{"formula": "tetragonal intermetallic Al₂Rh", "sg": "No. 123", "xc": "PW91", "electronic DOS in a window of about ±0.4 eV centered on the Fermi energy [states/eV per atom]": 0.380}